First-principles data

According to GGA-PBEsol, randomly distributed Mo_Cu substitutional defects in Cu in Fm-3m (c = 2.9/100 per lattice site, FM starting guess) (remark: relaxed without spin) has a typical Mo–Mo NN distance of 3.96 Å, a typical nearest-neighbor distance from Mo to Cu of 2.55 Å and a typical Cu–Cu NN distance of 2.50 Å.